First-principles data

We ran GGA-PBEsol on Hf4FeZn3 (space group P4/mmm) (spins ferromagnetic) and found that its formation energy is -0.25 eV per atom.
When HfFeAl5 (space group P4/mmm) is calculated with rSCAN (remark: doubtful: it includes the strain energy of another functional's geometry), the formation energy is -0.36 eV per atom.